AlP (F-43m), [110] tensile deformation with full transverse and shear relaxation by r2SCAN meta-GGA -> relative change in volume ΔV/V<sub>0</sub> under 1% tensile strain 0.5 %, relative change in volume ΔV/V<sub>0</sub> under 2.5% tensile strain 1.2 %, relative change in volume ΔV/V<sub>0</sub> under 5% tensile strain 2.3 %, relative change in volume ΔV/V<sub>0</sub> under 7.5% tensile strain 3.3 %, relative change in volume ΔV/V<sub>0</sub> under 10% tensile strain 4.2 %, relative change in volume ΔV/V<sub>0</sub> under 12.5% tensile strain 4.9 %
CrSi2 (P6222), C40 structure, in tension along [2-1-10], other stresses relaxed by r2SCAN meta-GGA -> relative change in volume ΔV/V<sub>0</sub> under 15% tensile strain 11.0 %, relative change in volume ΔV/V<sub>0</sub> under 17.5% tensile strain 12.7 %, relative change in volume ΔV/V<sub>0</sub> under 20% tensile strain 14.3 %, relative change in volume ΔV/V<sub>0</sub> under 22.5% tensile strain 15.8 %
InAs (F-43m), under a constant hydrostatic pressure of 8 GPa, in tension along [100], other stresses relaxed, stress and strain counted from the hydrostatic state by r2SCAN meta-GGA -> relative change in volume ΔV/V<sub>0</sub> under 1% tensile strain 0.2 %, relative change in volume ΔV/V<sub>0</sub> under 2.5% tensile strain 0.4 %, relative change in volume ΔV/V<sub>0</sub> under 5% tensile strain 0.9 %, relative change in volume ΔV/V<sub>0</sub> under 7.5% tensile strain 1.4 %, relative change in volume ΔV/V<sub>0</sub> under 10% tensile strain 1.9 %, relative change in volume ΔV/V<sub>0</sub> under 12.5% tensile strain 2.4 %
AlAs (F-43m), in compression along [100], other stresses relaxed by r2SCAN meta-GGA -> change in volume when compressed to 12% strain -4.0 %, change in volume when compressed to 14% strain -4.7 %, change in volume when compressed to 16% strain -5.4 %, change in volume when compressed to 18% strain -6.2 %, change in volume when compressed to 20% strain -7.1 %, change in volume when compressed to 22% strain -8.0 %
GaSb (F-43m), pure shear stress on the (111) plane in the [-1-12] direction by r2SCAN meta-GGA -> volume strain ε<sub>V</sub> under 1.4% applied shear strain 0.0 %, volume strain ε<sub>V</sub> under 3.5% applied shear strain 0.0 %, volume strain ε<sub>V</sub> under 7% applied shear strain 0.0 %, volume strain ε<sub>V</sub> under 10.5% applied shear strain 0.0 %, volume strain ε<sub>V</sub> under 14% applied shear strain 0.0 %, volume strain ε<sub>V</sub> under 17.5% applied shear strain 0.1 %
LiF (Fm-3m), pure shear stress on the (111) plane in the [11-2] direction by r2SCAN meta-GGA (remark: past the first instability in r2SCAN) -> volume strain ε<sub>V</sub> under 42% applied shear strain 18.8 %, volume strain ε<sub>V</sub> under 45.5% applied shear strain 21.6 %, volume strain ε<sub>V</sub> under 49% applied shear strain 24.9 %
GeTe (R3m), polar rhombohedral phase, resolved shear on (10-11) in [-12-10], other stresses zero by r2SCAN meta-GGA -> volume strain ε<sub>V</sub> under 1.4% applied shear strain 0.0 %, volume strain ε<sub>V</sub> under 2.4% applied shear strain 0.0 %, volume strain ε<sub>V</sub> under 3% applied shear strain 0.0 %, volume strain ε<sub>V</sub> under 3.5% applied shear strain 0.0 %, volume strain ε<sub>V</sub> under 4.4% applied shear strain 0.3 %, volume strain ε<sub>V</sub> under 5.2% applied shear strain 0.4 %
Ru (Fm-3m), in tension along [110], other stresses relaxed by r2SCAN meta-GGA -> relative change in volume ΔV/V<sub>0</sub> under 1% tensile strain 0.5 %, relative change in volume ΔV/V<sub>0</sub> under 2.5% tensile strain 1.3 %
TiSi2 (Cmcm), C49 structure, axes a < c < b, in tension along [100], other stresses relaxed by r2SCAN meta-GGA (remark: past the first instability in r2SCAN) -> relative change in volume ΔV/V<sub>0</sub> under 15% tensile strain 6.9 %, relative change in volume ΔV/V<sub>0</sub> under 17.5% tensile strain 7.1 %, relative change in volume ΔV/V<sub>0</sub> under 20% tensile strain 7.2 %, relative change in volume ΔV/V<sub>0</sub> under 22.5% tensile strain 6.9 %
WSi<sub>2</sub> (I4/mmm), C11b crystal, stretched in the [111] direction, cell otherwise free to relax by r2SCAN meta-GGA (remark: past the first instability in r2SCAN) -> relative change in volume ΔV/V<sub>0</sub> under 12.5% tensile strain 8.8 %, relative change in volume ΔV/V<sub>0</sub> under 15% tensile strain 10.4 %, relative change in volume ΔV/V<sub>0</sub> under 17.5% tensile strain 12.1 %, relative change in volume ΔV/V<sub>0</sub> under 18.1% tensile strain 12.5 %, relative change in volume ΔV/V<sub>0</sub> under 18.8% tensile strain 12.9 %, relative change in volume ΔV/V<sub>0</sub> under 19.4% tensile strain 13.4 %
TaSi<sub>2</sub> (P6<sub>2</sub>22), C40-type, sheared along [0001] on the (11-20) plane, remaining stresses relaxed to zero by r2SCAN meta-GGA -> volume strain ε<sub>V</sub> under 19.2% applied shear strain 1.6 %, volume strain ε<sub>V</sub> under 20.2% applied shear strain 1.7 %, volume strain ε<sub>V</sub> under 20.6% applied shear strain 1.8 %, volume strain ε<sub>V</sub> under 21% applied shear strain 1.8 %, volume strain ε<sub>V</sub> under 21.4% applied shear strain 1.9 %, volume strain ε<sub>V</sub> under 21.9% applied shear strain 1.9 %
PtSi (Pnma), MnP structure with b < a < c, under uniaxial tensile stress in the [001] direction by r2SCAN meta-GGA (remark: in r2SCAN the structure is unstable, or nearly so, even before it's strained) -> relative change in volume ΔV/V<sub>0</sub> under 12.5% tensile strain 4.2 %, relative change in volume ΔV/V<sub>0</sub> under 13.1% tensile strain 4.3 %
GaN (F-43m), [100] tensile deformation with full transverse and shear relaxation by r2SCAN meta-GGA -> relative change in volume ΔV/V<sub>0</sub> under 30% tensile strain 16.5 %, relative change in volume ΔV/V<sub>0</sub> under 32.5% tensile strain 18.6 %
CdTe (F-43m), in biaxial tension in (111), equal strains in the plane, free along its normal by r2SCAN meta-GGA -> change in volume when biaxially strained by 12% 15.5 %, change in volume when biaxially strained by 14% 18.5 %
CdS (F-43m), [110] tensile deformation with full transverse and shear relaxation by r2SCAN meta-GGA -> relative change in volume ΔV/V<sub>0</sub> under 1% tensile strain 0.2 %, relative change in volume ΔV/V<sub>0</sub> under 2.5% tensile strain 0.6 %, relative change in volume ΔV/V<sub>0</sub> under 5% tensile strain 1.0 %, relative change in volume ΔV/V<sub>0</sub> under 7.5% tensile strain 1.1 %, relative change in volume ΔV/V<sub>0</sub> under 10% tensile strain 1.0 %, relative change in volume ΔV/V<sub>0</sub> under 12.5% tensile strain 0.5 %
Sb<sub>2</sub>Te<sub>3</sub> (R-3m), tetradymite structure, sheared along [1-100] on (0001), remaining stresses zero by r2SCAN+rVV10 -> volume strain ε<sub>V</sub> under 1.4% applied shear strain 0.0 %, volume strain ε<sub>V</sub> under 3.5% applied shear strain 0.3 %, volume strain ε<sub>V</sub> under 4.4% applied shear strain 0.5 %, volume strain ε<sub>V</sub> under 5.2% applied shear strain 0.7 %, volume strain ε<sub>V</sub> under 6.1% applied shear strain 1.0 %, volume strain ε<sub>V</sub> under 7% applied shear strain 1.2 %
W (Im-3m), ordered alloy with Zr substituting for 1 of 16 W atoms, neutral W<sub>15</sub>Zr supercell, space group Pm-3m, uniaxial tension along [100], transverse stresses relaxed by r2SCAN meta-GGA -> relative change in volume ΔV/V<sub>0</sub> under 15% tensile strain 5.5 %, relative change in volume ΔV/V<sub>0</sub> under 17.5% tensile strain 5.9 %, relative change in volume ΔV/V<sub>0</sub> under 20% tensile strain 6.1 %
CoSi2 (Fm-3m), fluorite-type structure, in shear on (110) along [1-10], other stresses relaxed by r2SCAN meta-GGA (remark: past the first instability in r2SCAN) -> volume strain ε<sub>V</sub> under 42% applied shear strain 4.9 %, volume strain ε<sub>V</sub> under 45.5% applied shear strain 5.9 %, volume strain ε<sub>V</sub> under 49% applied shear strain 6.9 %, volume strain ε<sub>V</sub> under 50.5% applied shear strain 7.5 %, volume strain ε<sub>V</sub> under 52.5% applied shear strain 8.2 %, volume strain ε<sub>V</sub> under 56% applied shear strain 9.5 %
NbN (Fm-3m), biaxial tension, ε<sub>xx</sub> = ε<sub>yy</sub>, σ<sub>zz</sub> = 0, z ⊥ (110) by r2SCAN meta-GGA (remark: in r2SCAN the structure is unstable, or nearly so, even before it's strained) -> change in volume when biaxially strained by 32% 47.3 %
Ni<sub>2</sub>Al<sub>3</sub> (P-3m1), D5_13, shear on the (10-11) plane in the [-12-10] direction, remaining stresses relaxed to zero by r2SCAN meta-GGA (remark: the indices depend on the axes' setting, which may be turned 180° about c from the usual one) -> volume strain ε<sub>V</sub> under 1.4% applied shear strain 0.0 %, volume strain ε<sub>V</sub> under 3.5% applied shear strain 0.1 %, volume strain ε<sub>V</sub> under 7% applied shear strain 0.2 %, volume strain ε<sub>V</sub> under 10.5% applied shear strain 0.5 %, volume strain ε<sub>V</sub> under 14% applied shear strain 0.9 %, volume strain ε<sub>V</sub> under 17.5% applied shear strain 1.4 %
ZrN (Fm-3m), relaxed [111] tensile loading at a fixed hydrostatic pressure of −2 GPa, stress and strain measured from equilibrium at that pressure by r2SCAN meta-GGA -> relative change in volume ΔV/V<sub>0</sub> under 1% tensile strain 0.4 %, relative change in volume ΔV/V<sub>0</sub> under 2.5% tensile strain 1.1 %, relative change in volume ΔV/V<sub>0</sub> under 5% tensile strain 2.3 %, relative change in volume ΔV/V<sub>0</sub> under 7.5% tensile strain 3.5 %, relative change in volume ΔV/V<sub>0</sub> under 10% tensile strain 4.9 %, relative change in volume ΔV/V<sub>0</sub> under 12.5% tensile strain 6.4 %
WC (P-6m2), WC structure, sheared on the (0001) plane in the [2-1-10] direction, all other stresses zero by r2SCAN meta-GGA -> volume strain ε<sub>V</sub> under 1.4% applied shear strain 0.0 %, volume strain ε<sub>V</sub> under 3.5% applied shear strain 0.1 %, volume strain ε<sub>V</sub> under 7% applied shear strain 0.4 %, volume strain ε<sub>V</sub> under 10.5% applied shear strain 0.8 %, volume strain ε<sub>V</sub> under 14% applied shear strain 1.4 %
MoS<sub>2</sub> (P6<sub>3</sub>/mmc), 2H phase, stretched in the [0001] direction, transverse and shear stresses relaxed by r2SCAN+rVV10 -> relative change in volume ΔV/V<sub>0</sub> under 11.3% tensile strain 11.0 %, relative change in volume ΔV/V<sub>0</sub> under 11.9% tensile strain 11.6 %, relative change in volume ΔV/V<sub>0</sub> under 12.5% tensile strain 12.2 %, relative change in volume ΔV/V<sub>0</sub> under 13.1% tensile strain 12.8 %, relative change in volume ΔV/V<sub>0</sub> under 13.8% tensile strain 13.4 %, relative change in volume ΔV/V<sub>0</sub> under 15% tensile strain 14.7 %
BAs (F-43m), (111)[11-2] shear at a constant hydrostatic pressure of 8 GPa, other stress components relaxed, stress and strain relative to the hydrostatic state by r2SCAN meta-GGA -> volume strain ε<sub>V</sub> under 1.4% applied shear strain 0.0 %, volume strain ε<sub>V</sub> under 3.5% applied shear strain 0.0 %, volume strain ε<sub>V</sub> under 7% applied shear strain 0.0 %, volume strain ε<sub>V</sub> under 10.5% applied shear strain 0.0 %, volume strain ε<sub>V</sub> under 14% applied shear strain -0.1 %, volume strain ε<sub>V</sub> under 17.5% applied shear strain -0.2 %